{"compound": "AlB2-type TaB2", "method": "r²SCAN", "density of states within about 0.2 eV of the Fermi energy [states/eV per atom]": 0.319, "avg. Fermi velocity v_F [10⁵ m/s]": 9.081, "ħω_p (directional average) [eV]": 9.349, "free-carrier plasma energy in the ab plane [eV]": 9.206, "c-axis Drude plasma frequency [eV]": 9.629, "directionally averaged resistivity–mean free path product [10⁻¹⁶ Ω m²]": 5.726}
{"compound": "hcp Sc", "space_group": "#194", "method": "MS2", "density of states within about 0.2 eV of the Fermi energy [states/eV per atom]": 1.836, "avg. Fermi velocity v_F [10⁵ m/s]": 2.442}